Simulation summary

With DFT-r2SCAN, we obtain for the 78 O atoms in amorphous In-Zn oxide (In:Zn = 1:5) (defect-free, quenched sample 1) (remark: not checked against measurements; a learned potential made the glass) an rms deviation of per-atom initial-state O 1s shifts from their mean of 0.31 eV, a most negative initial-state O 1s XPS chemical shift from the mean binding energy of -0.75 eV and a largest upward shift of the O 1s core-level binding energy from its site-averaged value (initial-state model) of 1.00 eV.